Crystal, Case, Theory, Remark, "Electron-impact ionization rate coefficient (Maxwellian electrons, kT = 2 eV) [m³/s]", "Electron-impact ionization rate coefficient (Maxwellian electrons, kT = 3 eV) [m³/s]", "Electron-impact ionization rate coefficient (Maxwellian electrons, kT = 5 eV) [m³/s]", "Electron-impact ionization rate coefficient (Maxwellian electrons, kT = 10 eV) [m³/s]"
gaseous SiMe3(nBu), name: butyltrimethylsilane, binary-encounter-Bethe (BEB) theory on Hartree-Fock orbitals with an ωB97M-V threshold, not checked against measurements, 3.5e-16, 3.4e-15, 2.6e-14, 1.5e-13
gaseous Zr(OMe)3(SMe), name: (methanethiolato)trimethoxozirconium, binary-encounter-Bethe (BEB) theory on Hartree-Fock orbitals with an ωB97M-V threshold, not checked against measurements; Hartree-Fock's electronic state may differ from DFT's, 7.1e-16, 5e-15, 3.1e-14, 1.6e-13
gaseous GeF2Cl2, name: dichlorodifluorogermane, binary-encounter-Bethe (BEB) theory on Hartree-Fock orbitals with an ωB97M-V threshold, not checked against measurements, 5.8e-17, 7.8e-16, 7.4e-15, 5.1e-14
gaseous GeCl2I2, name: dichlorodiiodogermane, binary-encounter-Bethe (BEB) theory on Hartree-Fock orbitals with an ωB97M-V threshold, not checked against measurements, 5.5e-16, 4.7e-15, 3e-14, 1.5e-13
gaseous ZrF4(NMe3), name: tetrafluoro(trimethylamine)zirconium, binary-encounter-Bethe (BEB) theory on Hartree-Fock orbitals with an ωB97M-V threshold, not checked against measurements; Hartree-Fock's electronic state may differ from DFT's, 9.3e-17, 1.1e-15, 1e-14, 7.6e-14
gaseous NbCl4, name: niobium tetrachloride, binary-encounter-Bethe (BEB) theory on Hartree-Fock orbitals with an ωB97M-V threshold, not checked against measurements; Hartree-Fock's electronic state may differ from DFT's, 2.9e-16, 2.5e-15, 1.8e-14, 1e-13
gaseous Ga(OH), name: hydroxogallium, binary-encounter-Bethe (BEB) theory on Hartree-Fock orbitals with an ωB97M-V threshold, not checked against measurements, 1.8e-16, 1.3e-15, 7.6e-15, 3.6e-14
gaseous LaS, name: lanthanum monosulfide, binary-encounter-Bethe (BEB) theory on Hartree-Fock orbitals with an ωB97M-V threshold, not checked against measurements; Hartree-Fock's electronic state may differ from DFT's, 4.1e-15, 1.6e-14, 5.3e-14, 1.6e-13
gaseous Ge(SiH3)3, name: tris(silyl)germanium, binary-encounter-Bethe (BEB) theory on Hartree-Fock orbitals with an ωB97M-V threshold, not checked against measurements, 8.6e-16, 5.6e-15, 3.1e-14, 1.4e-13
gaseous ZnEt2(NHMe2), name: (dimethylamine)diethylzinc, binary-encounter-Bethe (BEB) theory on Hartree-Fock orbitals with an ωB97M-V threshold, not checked against measurements, 7.3e-16, 4.9e-15, 3e-14, 1.5e-13
gaseous Si2H4, name: disilene, binary-encounter-Bethe (BEB) theory on Hartree-Fock orbitals with an ωB97M-V threshold, not checked against measurements, 8.7e-16, 4.7e-15, 2.2e-14, 8.5e-14
gaseous Zn(SiH3)2, name: bis(silyl)zinc, binary-encounter-Bethe (BEB) theory on Hartree-Fock orbitals with an ωB97M-V threshold, not checked against measurements, 5.1e-16, 3.7e-15, 2.1e-14, 9.9e-14
gaseous CH3CF2CH3, "name: 2,2-difluoropropane", binary-encounter-Bethe (BEB) theory on Hartree-Fock orbitals with an ωB97M-V threshold, not checked against measurements, 4.2e-17, 5.6e-16, 5.6e-15, 4.1e-14
gaseous CaBr2, name: calcium dibromide, binary-encounter-Bethe (BEB) theory on Hartree-Fock orbitals with an ωB97M-V threshold, not checked against measurements, 6e-16, 4.5e-15, 2.6e-14, 1.1e-13
gaseous HfCl2(NMe2)2, name: dichlorobis(dimethylamido)hafnium, binary-encounter-Bethe (BEB) theory on Hartree-Fock orbitals with an ωB97M-V threshold, not checked against measurements; Hartree-Fock's electronic state may differ from DFT's, 5.7e-16, 4.6e-15, 3.1e-14, 1.6e-13
gaseous Mo(NtBu)(OH)2, name: (tert-butylimido)dihydroxomolybdenum, binary-encounter-Bethe (BEB) theory on Hartree-Fock orbitals with an ωB97M-V threshold, not checked against measurements; Hartree-Fock's electronic state may differ from DFT's; a ground state's spin is unsure, 9e-16, 5.1e-15, 2.8e-14, 1.4e-13